* LiFeTi2O6 [R3], neutral Li-on-Ti antisite (6-fold site), 40-atom cell: r2SCAN (remark: not the ground state) average nearest-neighbor outward relaxation at the defect site 0.150 Å, maximum host-atom displacement 0.208 Å
* SrAc2S2H4(100) surface [I4/mmm], 8.3 Å film: LDA (remark: doubtful: it includes the strain energy of another functional's geometry) γ_surf 0.97 J/m2
* CdHg2STe2 [Imm2]: PBEsol (remark: without LO-TO splitting) ω_max(Γ) 235 cm^-1
* IrSF [P3m1], nanosheet, 1 layer: LDA (remark: doubtful) ionization potential (IP) 5.71 eV
* Mg4MnCd3S4Te4 [Cm]: PBEsol enthalpy of formation -0.74 eV atom⁻¹
* Cd6ZnSe3Te4 [P1], neutral Cd vacancy (site 3 of 6), 28-atom cell, from the pure elements: r2SCAN energy of formation 3.40 eV
* Ni3CuAl2 [Cmmm], neutral Ni vacancy (next to 4 Al, 4 Cu and 4 Ni), 36-atom cell: HSE06 density of states within about 0.4 eV of the Fermi energy 0.296 states/eV per atom
* TiCo3 [I4/mmm]: PBEsol+DMFT largest persistent d-electron local moment in the paramagnet 0.431 μ_B, largest instantaneous d-shell magnetic moment 1.621 μ_B, mass enhancement factor 1.701
* OsBiSe [P21/c]: PBEsol volume per atom 21.0 Å^3/atom
* LaInAl [P-6m2], neutral Al vacancy, 36-atom cell, from the pure elements: PBEsol (remark: doubtful: the cell's symmetry or starting geometry may have kept it from a lower structure) energy of formation 1.23 eV
* BaAl4O7 [P63/m]: HSE06 volume per atom 11.5 Å^3/atom
* PtTe [R-3m]: MS-B86bl density of states within about 0.4 eV of the Fermi energy 0.438 states/eV per atom
* NaPt3O4 [Pm-3n]: vdW-DF-cx density of states within about 0.4 eV of the Fermi energy 0.255 states/eV per atom
* SrIrZn2 [P63/mmc], Zn-site Li, 1 in 16: PBEsol substitution energy E_sub 0.42 eV
* In2Se [C2/m]: PBEsol lattice parameter a 11.89 Å, cell parameter along the b axis 4.344 Å, unit cell dimension c 7.954 Å
* CrB-type niobium monoboride: revTPSS density of states within about 0.4 eV of the Fermi energy 0.244 states/eV per atom
* C6NH6Br3 [P21/m]: PBEsol+D3(BJ) calculated width of the largest electronic gap close to E_F 3.488 eV, calculated highest occupied to lowest unoccupied eigenvalue gap 3.488 eV
* PtAg(0001) surface [P-3m1], 9.5 Å film: PBEsol vacuum work function 4.89 eV
* cubic zirconium pyrovanadate [Pa-3], O-site As (next to 1 V), 1 in 28: PBEsol total spin moment per cell 1 μ_B, highest spin moment of any atom 0.350 μ_B
* Ba3TcO6 [C2/m]: MACE-MPA-0 (machine-learned potential) (remark: without LO-TO splitting) ω_max(Γ) 679 cm^-1
* ordered In0.2Ga0.8As0.8Sb0.2 [Cm]: PET-OMat-S (machine-learned potential) (remark: without LO-TO splitting) ω_max(Γ) 243 cm^-1
* NbW4Mo [C2/m], Zr substituting for W (next to 2 Mo, 1 Nb and 5 W), 1 in 24: r2SCAN+D3(BJ)-ATM substitution energy E_sub 0.41 eV
* LiNbO3-type ZnSnO3 [R3c], Cu substituting for Sn, 1 in 8: r2SCAN+rVV10 total spin moment per cell 3 μ_B, highest spin moment of any atom 1.023 μ_B
* Fe8Co [I4/mmm]: MS0 (remark: doubtful: it includes the strain energy of another functional's geometry) enthalpy of formation -0.05 eV atom⁻¹